First-principles data

[hybrid DFT (HSE06)] cubic CuAl5O8 (space group F-43m, no. 216): Voigt–Reuss–Hill shear modulus = 97.14 GPa, Young's modulus E in the Hill approximation = 252.8 GPa, C11 = 313.4 GPa, C12 = 161.1 GPa, C44 = 114.4 GPa, Γ-point frequency of the computational cell's topmost phonon branch = 829.6 cm-1
[PET-OMAD-S (machine-learned potential)] monoclinic Ta3NbAsSb3 (space group Cm, no. 8): Voigt–Reuss–Hill shear modulus = 71.64 GPa, Young's modulus E in the Hill approximation = 185.5 GPa, Poisson's ratio ν_H in the Hill approximation = 0.295, longitudinal wave velocity of the polycrystalline aggregate = 4.671 km s⁻¹, polycrystalline transverse sound velocity = 2.520 km s⁻¹, Θ_D (elastic) = 309.6 K
[rVV10] trigonal ordered GaTe0.25S0.75 (space group P3m1, no. 156): Voigt–Reuss–Hill shear modulus = 17.31 GPa, Young's modulus E in the Hill approximation = 44.06 GPa, C11 = 86.55 GPa, C12 = 26.49 GPa, C13 = 12.23 GPa, C33 = 40.77 GPa
[PET-OMat-S+D3(BJ) (machine-learned potential)] orthorhombic BeZn2SSe2 (space group Imm2, no. 44): Voigt–Reuss–Hill shear modulus = 35.24 GPa, Young's modulus E in the Hill approximation = 91.02 GPa, Poisson's ratio ν_H in the Hill approximation = 0.291, longitudinal wave velocity of the polycrystalline aggregate = 5.057 km s⁻¹, polycrystalline transverse sound velocity = 2.744 km s⁻¹, Θ_D (elastic) = 338.7 K
[PET-OMAD-S (machine-learned potential)] monoclinic ZrTaTiSi6 (space group P2, no. 3): Voigt–Reuss–Hill shear modulus = 98.64 GPa, Young's modulus E in the Hill approximation = 241.2 GPa, Poisson's ratio ν_H in the Hill approximation = 0.223, longitudinal wave velocity of the polycrystalline aggregate = 6.733 km s⁻¹, polycrystalline transverse sound velocity = 4.020 km s⁻¹, Θ_D (elastic) = 539.9 K
[MACE-MPA-0 (machine-learned potential)] PdNiSi2 (space group Pmn21): Voigt–Reuss–Hill shear modulus = 66.63 GPa, Young's modulus E in the Hill approximation = 175.4 GPa, Poisson's ratio ν_H in the Hill approximation = 0.317, longitudinal wave velocity of the polycrystalline aggregate = 6.035 km s⁻¹, polycrystalline transverse sound velocity = 3.127 km s⁻¹, Θ_D (elastic) = 437.8 K
[DFT-PBEsol] InGaAl2As2Sb2 (space group P2): Voigt–Reuss–Hill shear modulus = 30.42 GPa, Young's modulus E in the Hill approximation = 77.52 GPa, Γ-point frequency of the computational cell's topmost phonon branch = 331.7 cm-1, Poisson's ratio ν_H in the Hill approximation = 0.274, Vickers hardness (empirical model) = 4.593 GPa, longitudinal wave velocity of the polycrystalline aggregate = 4.491 km s⁻¹
[MACE-MPA-0 (machine-learned potential)] cubic SrCaAuBi (space group F-43m, no. 216): Voigt–Reuss–Hill shear modulus = 16.29 GPa, Young's modulus E in the Hill approximation = 42.30 GPa, C11 = 69.01 GPa, C12 = 17.88 GPa, C44 = 11.96 GPa, Poisson's ratio ν_H in the Hill approximation = 0.298
[DFT (LDA)] hexagonal SrO (strontium oxide) (space group P6_3/mmc, no. 194), hexagonal wurtzite as starting point: Voigt–Reuss–Hill shear modulus = 26.62 GPa, Young's modulus E in the Hill approximation = 72.20 GPa, E − E_rocksalt = 94.07 meV/atom, Poisson's ratio ν_H in the Hill approximation = 0.356 [experimental value: SrO (Fm-3m): shear modulus = 60.7 GPa (240 K, Hill average of single-crystal elastic constants); SrO (cubic, Fm-3m): Young's modulus = 143 GPa (293 K, polycrystal average from single-crystal data); SrO (rock salt, Fm-3m): Poisson's ratio = 0.212 (single crystal, 300 K, Hill average from single-crystal constants, ultrasonic pulse)]
[MACE-MPA-0 (machine-learned potential)] tetragonal Hf2NbAl (space group P4/mmm, no. 123): Voigt–Reuss–Hill shear modulus = 56.82 GPa, Young's modulus E in the Hill approximation = 149.5 GPa, C11 = 204.2 GPa, C12 = 97.90 GPa, C13 = 119.1 GPa, C33 = 147.6 GPa
[DFT-PBEsol] monoclinic Rb2Cs2ThO4 (space group C2/m, no. 12): Voigt–Reuss–Hill shear modulus = 11.30 GPa, Young's modulus E in the Hill approximation = 27.55 GPa, Poisson's ratio ν_H in the Hill approximation = 0.219, longitudinal wave velocity of the polycrystalline aggregate = 2.370 km s⁻¹, polycrystalline transverse sound velocity = 1.422 km s⁻¹
[MACE-MPA-0 (machine-learned potential)] NaCd2GaO4 (space group I-42m): Voigt–Reuss–Hill shear modulus = 24.02 GPa, Young's modulus E in the Hill approximation = 65.32 GPa, C11 = 118.1 GPa, C12 = 65.22 GPa, C13 = 72.09 GPa, C33 = 74.30 GPa
[PET-OMat-S (machine-learned potential)] monoclinic Ta2CrMn2Fe (space group C2/m, no. 12): Voigt–Reuss–Hill shear modulus = 68.37 GPa, Young's modulus E in the Hill approximation = 184.7 GPa, Poisson's ratio ν_H in the Hill approximation = 0.351, longitudinal wave velocity of the polycrystalline aggregate = 4.950 km s⁻¹, polycrystalline transverse sound velocity = 2.374 km s⁻¹, Θ_D (elastic) = 336.1 K
[DFT-PBEsol] rock salt scandium arsenide (space group Fm-3m, no. 225): Voigt–Reuss–Hill shear modulus = 56.30 GPa, Young's modulus E in the Hill approximation = 140.4 GPa, C11 = 211.9 GPa, C12 = 32.81 GPa, C44 = 40.90 GPa, Γ-point frequency of the computational cell's topmost phonon branch = 252.7 cm-1
[PET-OMat-S (machine-learned potential)] Cs2HgS2 (space group I4/mmm): Voigt–Reuss–Hill shear modulus = 4.90 GPa, Young's modulus E in the Hill approximation = 12.96 GPa, C11 = 19.11 GPa, C12 = 8.86 GPa, C13 = 6.36 GPa, C33 = 28.64 GPa
[PET-OMAD-S (machine-learned potential)] tetragonal Zr2InZn (space group P4/mmm, no. 123): Voigt–Reuss–Hill shear modulus = 45.45 GPa, Young's modulus E in the Hill approximation = 118.4 GPa, C11 = 138.2 GPa, C12 = 75.42 GPa, C13 = 82.88 GPa, C33 = 139.5 GPa
[DFT-PBEsol] Ba2TeCl2 (space group P-3m1): Voigt–Reuss–Hill shear modulus = 14.40 GPa, Young's modulus E in the Hill approximation = 37.69 GPa, C11 = 49.91 GPa, C12 = 24.83 GPa, C13 = 25.16 GPa
[PET-MAD-S 1.6 (machine-learned potential)] trigonal KTlO2 (space group P-3m1, no. 164): Voigt–Reuss–Hill shear modulus = 28.14 GPa, Young's modulus E in the Hill approximation = 75.52 GPa, C11 = 144.8 GPa, C12 = 69.26 GPa, C13 = 27.27 GPa, C33 = 180.0 GPa
[PET-MAD-S 1.6 (machine-learned potential)] tetragonal K2PtF4 (space group P4/mmm, no. 123): Voigt–Reuss–Hill shear modulus = 12.61 GPa, Young's modulus E in the Hill approximation = 32.45 GPa, C11 = 46.45 GPa, C12 = 16.89 GPa, C13 = 16.07 GPa, C33 = 38.43 GPa
[PET-OMat-S (machine-learned potential)] tetragonal ordered BeS0.5Te0.5 (space group I-42d, no. 122): Voigt–Reuss–Hill shear modulus = 49.51 GPa, Young's modulus E in the Hill approximation = 120.0 GPa, C11 = 118.3 GPa, C12 = 41.78 GPa, C13 = 47.40 GPa, C33 = 115.2 GPa
[SevenNet-l3i5 (machine-learned potential)] Ti3AlN2 MAX phase: Voigt–Reuss–Hill shear modulus = 97.66 GPa, Young's modulus E in the Hill approximation = 250.9 GPa, C11 = 334.5 GPa, C12 = 139.5 GPa, C13 = 112.9 GPa, C33 = 346.4 GPa
[PET-OMAD-S (machine-learned potential)] rhombohedral Ir6SnPb5 (space group R32, no. 155): Voigt–Reuss–Hill shear modulus = 40.76 GPa, Young's modulus E in the Hill approximation = 111.5 GPa, Γ-point frequency of the computational cell's topmost phonon branch = 177.7 cm-1, mixing energy relative to IrSn and IrPb in the P63/mmc structure = 2.705 meV/atom, Poisson's ratio ν_H in the Hill approximation = 0.367, longitudinal wave velocity of the polycrystalline aggregate = 3.532 km s⁻¹
[PET-MAD-S 1.6 (machine-learned potential)] hexagonal SrSi2 (strontium disilicide) (space group P6_3mc, no. 186): Voigt–Reuss–Hill shear modulus = 37.97 GPa, Young's modulus E in the Hill approximation = 93.09 GPa, C11 = 111.5 GPa, C12 = 38.67 GPa, C13 = 28.06 GPa, C33 = 99.19 GPa
[DFT-PBEsol] cubic Li4Al4SiGe3 (space group P-43m, no. 215): Voigt–Reuss–Hill shear modulus = 51.53 GPa, Young's modulus E in the Hill approximation = 121.0 GPa, Γ-point frequency of the computational cell's topmost phonon branch = 405.8 cm-1, mixing energy relative to LiAlGe and LiAlSi in the F-43m structure = -0.403 meV/atom, Poisson's ratio ν_H in the Hill approximation = 0.174, longitudinal wave velocity of the polycrystalline aggregate = 6.568 km s⁻¹
[DFT (LDA)] NaLi3Te2 (space group P-4m2): Voigt–Reuss–Hill shear modulus = 15.07 GPa, Young's modulus E in the Hill approximation = 38.29 GPa, C11 = 49.80 GPa, C12 = 15.10 GPa, C13 = 18.34 GPa
[DFT-PBEsol] triclinic Na2InYIBr5 (space group P1, no. 1): Voigt–Reuss–Hill shear modulus = 5.09 GPa, Young's modulus E in the Hill approximation = 13.79 GPa, Poisson's ratio ν_H in the Hill approximation = 0.355, longitudinal wave velocity of the polycrystalline aggregate = 2.430 km s⁻¹, polycrystalline transverse sound velocity = 1.152 km s⁻¹
[MACE-MPA-0 (machine-learned potential)] tetragonal CuNiSn (space group P4/nmm, no. 129): Voigt–Reuss–Hill shear modulus = 24.45 GPa, Young's modulus E in the Hill approximation = 67.75 GPa, C11 = 130.4 GPa, C12 = 67.21 GPa, C13 = 80.09 GPa, C33 = 194.8 GPa
[PET-OMat-S (machine-learned potential)] Ti2NbGa (space group Fm-3m): Voigt–Reuss–Hill shear modulus = 41.02 GPa, Young's modulus E in the Hill approximation = 111.1 GPa, C11 = 154.8 GPa, C12 = 112.5 GPa, C44 = 63.83 GPa, Poisson's ratio ν_H in the Hill approximation = 0.354
[MACE-MPA-0 (machine-learned potential)] TiCuB (space group P-3m1): Voigt–Reuss–Hill shear modulus = 67.82 GPa, Young's modulus E in the Hill approximation = 175.6 GPa, C11 = 265.5 GPa, C12 = 75.17 GPa, C13 = 95.73 GPa, C33 = 218.4 GPa
[SevenNet-0 (machine-learned potential)] tetragonal Ta2AgPt5 (space group P4/mmm, no. 123): Voigt–Reuss–Hill shear modulus = 46.75 GPa, Young's modulus E in the Hill approximation = 132.0 GPa, C11 = 277.5 GPa, C12 = 238.1 GPa, C13 = 220.4 GPa, C33 = 350.9 GPa
[DFT-PBEsol] orthorhombic ordered In0.8Ga0.2N (space group Imm2, no. 44): Voigt–Reuss–Hill shear modulus = 59.80 GPa, Young's modulus E in the Hill approximation = 157.4 GPa, Poisson's ratio ν_H in the Hill approximation = 0.317, Vickers hardness (empirical model) = 9.029 GPa, longitudinal wave velocity of the polycrystalline aggregate = 5.716 km s⁻¹, polycrystalline transverse sound velocity = 2.962 km s⁻¹
[MACE-MPA-0 (machine-learned potential)] cubic CdSc3C (space group Pm-3m, no. 221): Voigt–Reuss–Hill shear modulus = 62.68 GPa, Young's modulus E in the Hill approximation = 152.9 GPa, C11 = 166.9 GPa, C12 = 53.08 GPa, C44 = 66.85 GPa, Poisson's ratio ν_H in the Hill approximation = 0.220